[r2SCAN meta-GGA] CrSnF₇ (C222₁): maximum local magnetic moment = 2.40 μB, magnetisation μ_0M = 0.00 T, energy of the lowest non-ferromagnetic order relative to the ferromagnetic state = -16 meV per magnetic atom
[r2SCAN+rVV10] Ca₄Mg₂OsO₄ (I4/mmm): V/N = 14 Å3/atom
[r2SCAN+rVV10] Mg₂SnSiP₄ (Pc): ΔE_f = -0.5 eV atom⁻¹
[r2SCAN+rVV10] NaSr₅Ni₆Ir₂Zn₂Si₂ (P-3m1): total magnetic moment per atom = 0.0 Bohr magnetons per atom
[r2SCAN+D4] 2H-TaSe2 (P63/mmc): energy barrier for interlayer sliding = 1.28 meV/Å^2, sliding barrier ΔE_slide (larger value if there are two inequivalent gaps) = 1.28 meV/Å^2
[r2SCAN meta-GGA] Ca₃Pd₁₅Bi₂ (P4/mmm), hydrogen interstitial: interstitial hydrogen binding energy = 0.55 eV, relaxation volume Ω_rel of an interstitial hydrogen atom = 3.4 Å³, ΔM_tot of the cell on adding one H atom = 0.00 μB
[r2SCAN+U] Ba₂Sr₂BiNi₈V₇O₃₂ (P1): ΔE_f = -2.2 eV atom⁻¹
[r2SCAN meta-GGA] CaCu₂In (Fm-3m), (110)-oriented surface: work function = 3.1 eV